Crystal & Space group & Theory & Formation energy [eV/atom] \\
\hline
LaPtPdAu & Pmmm & TPSS & -0.72 \\
tetragonal intermetallic SrHfPd₂Al & I-4m2, #119 & MACE-MPA-0 (machine-learned potential) & -0.63 \\